AM05 gives the (010) surface of SiSn [Cm] (4.2 Å film, hydrogen-capped) an ionization potential of 4.79 eV.
DFT (PBEsol) predicts that the TiWAsP (010) surface [No. 44] (8.3 Å film) has a work function φ of 4.57 eV.
DFT (PBE) predicts that Mg2SiGeO6 [No. 8] has a cell parameter a of 11.03 Å, a length of lattice vector b of 2.911 Å and a length of lattice vector c of 6.438 Å.
GFN1-xTB (tight binding) gives SnSiGe2 [No. 115] a volume of 25.2 A^3/atom.
HSE06 hybrid DFT predicts that the BaAgAs (11-20) surface [No. 194] (9.1 Å film) has a calculated E_g^dir of 0.971 eV.
DFT (PBE) predicts that the (11-20) surface of SnSi3 [P3m1] (12.2 Å film, hydrogen-capped) has an electron affinity (EA) of 3.58 eV.
DFT (PBEsol) gives ScAlN2 [No. 123] a volume of 9.9 A^3/atom.
DFT (PBEsol) predicts that Ge2Si7C [No. 8] has a density of states within about 0.4 eV of the Fermi energy of 0.076 states/eV per atom.
Experiment gives MgO (Fm-3m) a mean surface energy of 1 J/m² (298 K, in vacuum). PW91 gives the MgO (110) surface [No. 225] (6.0 Å film) (remark: doubtful: it includes the strain energy of another functional's geometry) a specific surface energy of 2.09 J m⁻².
PBE+D3(BJ) gives Sb substituting for Pt in TiPtSe4 [P-3m1] (1 in 6) a substitutional energy of 0.87 eV.
DFT (PBE) gives the HgInAlO4 (11-20) surface [No. 160] (5.0 Å film) an ionization potential of 6.74 eV.
DFT (PBEsol) gives a neutral H-site vacancy (4-fold site) in TiNbH4 [No. 166] (24-atom cell, from the pure elements) a defect formation enthalpy ΔH_f of 0.73 eV.